According to r2SCAN+rVV10, ScCuAsCl in R3m (cell parameters taken from CuAlAsCl) has a near-Fermi-level density of states (DOS, window half-width ≈ 0.2 eV) of 0.538 states/eV per atom.
At the r2SCAN level, Bi2K in Fd-3m (+1.2% equibiaxial strain in (001)) (remark: doubtful) shows a near-Fermi-level density of states (DOS, window half-width ≈ 0.2 eV) of 0.597 states/eV per atom.
At the optB86b-vdW level, Mo2WNbS8 in Imm2 shows a near-Fermi-level density of states (DOS, window half-width ≈ 0.4 eV) of 0.226 states/eV per atom.
At the PBEsol level, Hg2Mn4Se5Te in P3m1 shows an enthalpy of formation of -0.15 eV atom⁻¹.